## BiC₄F₃K₄O₁₂SSr₃ [Pmm2]
r2SCAN with spin-orbit coupling results
spin splitting at the conduction edge in r2SCAN: 2020 meV
valley splitting of the valence edge in r2SCAN: 0.000 meV

## Bi₂Br₂IPTe₃ [Cm]
r2SCAN with spin-orbit coupling results
spin splitting at the conduction edge in r2SCAN: 181 meV
linear coefficient of the conduction edge's spin splitting in r2SCAN: 2.49 eV Å
share of Rashba's pattern in the conduction edge's spins in r2SCAN: 99 %
share of the conduction edge's spins on one axis in r2SCAN: 61 %
overall share of the conduction edge's spins on one axis in r2SCAN: 60 %
valley splitting of the valence edge in r2SCAN: 0.000 meV